DFT results

compound; space group; method; remark; E_mix (ref. LuVO₄ and YVO₄, both I41/a) [meV atom⁻¹]
YLuV₂O₈; I-4, tetragonal; DFT-r2SCAN; doubtful: it includes the strain energy of another functional's geometry; 0.951